Calculated properties

* Dy$_9$S$_8$F$_{11}$ (space group P6$_3$/mmc): r2SCAN+rVV10 volume 16 Å³ per atom
* LuCuO$_3$ (space group Pbcm): r2SCAN+U+rVV10 net moment 0.0 μB per atom